First-principles data

compound & system & functional & mean length of the N atom's bonds to the host (in the ninth atomic layer) [Å] & mean length of the N atom's bonds to the host (in the top atomic layer, without that site's H) [Å] \\
\hline
H-covered Si(001)-2×1, strained by +3.0% in its plane & neutral N atom on Si's site, 2.51 nm² cell & r2SCAN+rVV10 & 1.86 & 1.84 \\